When an In atom (neighbours O at 2.09, 2.09, 2.10 and 2.24 Å; nearest metal Ga at 3.09 Å; 1.73 Å from the defect) at an O vacancy (charge +1; the missing O was bonded to 1 In and 2 Ga; nearest metals In at 1.7 Å, Ga at 1.8 Å, Ga at 2.3 Å, Ga at 3.2 Å and Ga at 3.6 Å) in low-density a-InGaZnO4 (ρ = 4.75 g/cm³) is calculated with r²SCAN (remark: a learned potential made the glass; this form is never the stable one in HSE06), the atomic s spin population ρs in the PAW sphere is 0.055 electrons, the p-orbital spin population in the atom's PAW sphere is 0.042 electrons and the atomic d spin population ρd within the PAW radius is 0.010 electrons.
When a Zn atom (with a share of the trapped electrons; neighbours O at 1.92, 1.97 and 2.08 Å; nearest metal Zn at 2.41 Å; 2.92 Å from the defect) at an O vacancy holding one H (charge -1; as H on metal; the missing O was bonded to 2 In and 2 Zn; nearest metals In at 2.2 Å, In at 2.2 Å, Zn at 2.5 Å, Zn at 2.9 Å and Zn at 3.0 Å) in amorphous In-Ga-Zn oxide (In:Ga:Zn = 2:1:2) is calculated with HSE06 on r²SCAN geometries (remark: such values missed their lab check; a learned potential made the glass; it may ionize in a larger cell; metals trap two of the electrons, and in HSE06 such forms are almost never as stable as charge +1; includes a lasting rearrangement of the glass), the ⁶⁷Zn quadrupolar coupling constant C_Q is -24.3 MHz and the quadrupole asymmetry parameter η is 0.40.
We ran r²SCAN+rVV10//rev-vdW-DF2 on the reaction 52 TiAl(s) + Al(CH3CH(CH2)CH3)3(g) → 53/2 TiAl2(s) + 27/2 TiH2(s) + 12 TiC(s) (remark: this method missed its lab check, putting depositions too far uphill) and found that its electronic energy of reaction is -33.45 eV, its Gibbs free energy change at 200 °C for gaseous reactants and products each at 1 bar is -32.12 eV, its Gibbs free energy change at 300 °C for gaseous reactants and products each at 1 bar is -31.38 eV and its Gibbs free energy change at 400 °C for gaseous reactants and products each at 1 bar is -30.69 eV.
We ran RPBE//rev-vdW-DF2 on the reaction SiH2SiH2* → 2 SiH2* on Si/Ti-terminated C54-TiSi2(131) (axes a < b < c) (remark: the saddle has no imaginary mode on a rigid slab; the barrier may be too low, as DFT didn't follow the whole path) and found that its activation energy (Ea) relative to the adsorbed reactant state is 0.26 eV.
When H at an interstitial site in amorphous In-Ga-Zn oxide (In:Ga:Zn = 3:1:1 at. ratio) (N = 168 atoms, sample 2) is calculated with HSE06 (relaxed in HSE06) + transition-state theory with r²SCAN prefactors (remark: a learned potential made the glass; the activation energy is too high, to judge by measurements; the highest saddle's energy is only estimated), the log10 D (cm²/s) at 100 °C, q = +1 is -18.3, the log10 D (cm²/s) at 200 °C, q = +1 is -14.5, the log10 D (cm²/s) at 300 °C, q = +1 is -12.2 and the log10 D (cm²/s) at 400 °C, q = +1 is -10.5.
We ran r²SCAN on an O atom (bonded to 1 Ga and 3 Zn; 3.35 Å from the defect) at an O vacancy holding one H (charge -1; as H on metal; the missing O was bonded to 2 In and 2 Zn; nearest metals Zn at 2.0 Å, Zn at 2.1 Å, In at 2.1 Å, In at 2.3 Å and In at 3.7 Å) in amorphous oxide with a metal composition of In:Ga:Zn = 5:1:6 (remark: such values missed their lab check; a learned potential made the glass; metals trap two of the electrons, and in HSE06 such forms are almost never as stable as charge +1; includes a lasting rearrangement of the glass) and found that its ¹⁷O QCC (C_Q) is -2.30 MHz and its quadrupole asymmetry parameter η is 0.77.
When the gas-phase dissociative ionization e⁻ + Ru(Me-amd)(CO) → Ru(CO) + Me-amd⁺ (rearranged) + 2 e⁻ (Me-amd: N,N'-dimethylacetamidinato) is calculated with r²SCAN-D4//ωB97X-D3(BJ) (remark: not checked against measurements), the thermochemical threshold at 0 K is 11.62 eV.
We ran transition-state theory on optB88-vdW//r²SCAN+rVV10 on isopropoxodimethylaluminium adsorbed on a full inhibitor layer of acetic acid (bound by AcOH + OH* → C2H3O2* + H2O; 5.4 per nm²), less one molecule per cell, on amorphous Al2O3 with 7.2 OH/nm² (1.11 nm² slab cell, gas phase at 10 Pa) (remark: not checked against measurements; one patch of a glass that a learned potential made; the reference layer relaxed to a lower form; the slab has a lower form; with estimated vibrations) and found that its log10 of the equilibrium site occupancy (fraction of sites) by the intact molecule at 250 °C, neglecting reactions is -1.3.
We ran r²SCAN on NTi (Fm-3m) (under uniaxial tension along [100], all other stress components relaxed) (remark: past the first instability in r2SCAN) and found that its minimum eigenvalue of the acoustic tensor at 10% tensile strain is 81.7 GPa and its minimum eigenvalue of the acoustic tensor at 12.5% tensile strain is 35.6 GPa.
When an N dangling bond (backed by two Si) with added H near the interface of SiO2 on Si3N4 (distance from interface 1 into the amorphous Si3N4: 0.4 Å) is calculated with r²SCAN (remark: one site in one model; this method missed its lab check), the r(N-H) at charge 0 is 1.016 Å, the harmonic ν(N-H) at charge state 0 is 3497 cm^-1, the fundamental N-H stretch frequency (anharmonic), charge state 0 is 3352 cm^-1, the harmonic N-D stretching-mode wavenumber in the 0 charge state is 2555 cm^-1 and the anharmonic ν(N-D), q = 0 is 2478 cm^-1.
We ran PBEsol (partly with r²SCAN force constants) + T-matrix and Boltzmann transport on an interstitial Ta atom in beta-CSi (q = +3, defect density 1×10²⁰ cm⁻³, RTA at 300 K, without phonon-carrier scattering) (remark: the same calculation in r2SCAN missed its lab check on dopants that give free carriers; the defect's scattering is probably a little low; may not be converged in the phonon mesh; from a small supercell, whose images affect the defect strongly; rough, as a distortion around the defect is nearly unstable) and found that its phonon frequency at 50% thermal conductivity accumulation is 4.6 THz and its Λph at 50% cumulative κph is 61 nm.
When the gas-phase reaction SiF3(NHMe) → SiF3 + NHMe is calculated with ωB97M-V//PBE0-D3(BJ) (remark: not checked against measurements), the DH_298 (bond dissociation enthalpy) is 472.5 kJ mol⁻¹, the Gibbs energy change on reaction at 298 K and 1 bar is 423 kJ mol⁻¹, the Gibbs energy change on reaction at 500 K and 1 bar is 388 kJ mol⁻¹ and the Gibbs energy change on reaction at 700 K and 1 bar is 353 kJ mol⁻¹.
When the 16 Ga atoms in amorphous oxide with a metal composition of In:Ga:Zn = 4:2:3 (melt-quench model no. 5, without defects) is calculated with r²SCAN (remark: not checked against measurements; a learned potential made the glass), the mean initial-state Ga 1s BE shift of the 13 atoms with 4 O nearest neighbors (vs. the overall Ga mean) is -0.02 eV and the mean initial-state Ga 1s BE shift of the 3 atoms with 5 O nearest neighbors (vs. the overall Ga mean) is 0.08 eV.
We ran HSE06-D3//r²SCAN+rVV10 on NbCl5 on an unpassivated Si(100) wafer surface, p(2×2) with buckled dimers (0.85 intact molecules per nm²) (remark: the same calculation in r2SCAN+rVV10 missed its lab check; the gap nearly closes, so it's sensitive to the cell and method; at best metastable, as a reacted form is lower in r2SCAN+rVV10) and found that its binding energy to the surface (negative if bound) is -3.28 eV.
When the aqueous cleavage of the Ga-O bond of Ga(OH)2(H2O)-OGa(OH)2(H2O) (a cluster model of Ga2O3) by two HF (3 further explicit waters, etchant at 1 mol/L, its parts already together, a path on which the metal first binds the new group) is calculated with ωB97M-V/SMD//B3LYP-D4 (remark: this method missed its lab check; includes the metal's uptake of water; the metal may hold too few waters; forms with a further bridge, which can be much lower, were left out), the ΔE_elec of the reactant complex vs. separated reactants is -101.0 kJ mol⁻¹, the electronic energy change from the separated reactants to the first transition state (forming the Ga-F bond) is -66.8 kJ mol⁻¹, the electronic energy of the first intermediate (bond intact, new non-water ligand on the metal) relative to the separated reactants is -131.8 kJ mol⁻¹, the ΔEel(TS2, Ga–F formation) vs. separated reactants is -106.6 kJ mol⁻¹, the relative electronic energy of intermediate 2 with the bond uncleaved and a new ligand other than water at the metal center (separated reactants = 0) is -165.6 kJ mol⁻¹ and the electronic energy of the third saddle point (Ga-O breaking) relative to the separated-reactant limit is -121.0 kJ mol⁻¹.
We ran r²SCAN-D4//PBE0-D3(BJ) on the gas-phase reaction MoOBr4 + SiH4 → Mo(O)HBr3 + SiH3Br (remark: not checked against measurements) and found that its enthalpy of reaction at 298 K is -17.5 kJ mol⁻¹.